First-principles data

## CH$_{2}$NH adsorbed on the N-terminated (10$\bar{1}$1) surface of ε-TaN
RPBE//rev-vdW-DF2 results
remark: the same calculation in rev-vdW-DF2 missed its lab check on binding energies
harmonic free energy of adsorption at 10 Pa (200 °C): -1.09 eV
harmonic free energy of adsorption at 10 Pa (300 °C): -0.81 eV
harmonic free energy of adsorption at 10 Pa (400 °C): -0.54 eV